crystal  space group  case  method  result
Co3GaPb2  P6/mmm  -  r2SCAN  maximum on-site magnetic moment 1.76 μB; saturation magnetisation μ_0M_s 0.51 T; absolute DOS spin polarization at E<sub>F</sub> 36 %; E(lowest non-FM order) − E(FM) 25 meV per magnetic atom
hexagonal tantalum diboride  -  dilute Cu impurity  r2SCAN  solution energy of Cu 0.50 eV; solution energy of Cu referenced to its chemical potential at saturation 0.50 eV; Cu impurity relaxation volume Ω<sub>rel</sub> 7.6 Å³; heat of solution at saturation minus that from the element 0.00 eV